First-principles data

[r2SCAN+rVV10] freestanding ZrO2 membrane with (010) faces and 6 cation layers, derived from the centrosymmetric Pbcn polymorph, 2 adsorbed H2O per face per 26 Å² surface unit cell, indices based on a 5.0 × 5.6 × 5.2 Å unit cell (remark: not checked against measurements; the Pbcn crystal isn't quite a minimum; it may have no barrier to the lower form; only metastable): average bond length of 2-fold coordinated surface O = 2.00 Å, ⟨q_Bader⟩ of surface O_2c = -1.28 e, average bond length of 3-fold coordinated surface O = 2.13 Å, ⟨q_Bader⟩ of surface O_3c = -1.35 e, mean d(M–OH) for surface OH bonded to 1 cation = 2.12 Å, average Bader charge of surface OH bonded to 1 cation = -0.71 e